## Mn₂WO₅ (space group P2₁/c, No. 14)
r2SCAN+U results
net spin moment: 0.00 μB per atom

## LaAgMgSe₃ (space group Pnma, No. 62)
r²SCAN results
net spin moment: 0.00 μB per atom

## BaWC2 (space group Cm)
r2SCAN+rVV10 results
remark: the magnetic order is undecided
net spin moment: 0.02 μB per atom

## Mn₃Si₈B₄₈ (space group Pm, No. 6)
r²SCAN results
remark: the magnetic order is undecided
net spin moment: 0.08 μB per atom